1T-titanium disulphide, +2% uniaxial strain along [11-20] | r2SCAN+D3(BJ) | strain energy per atom 3.396 meV atom⁻¹ | uniaxial stress (tension positive) 2.835 GPa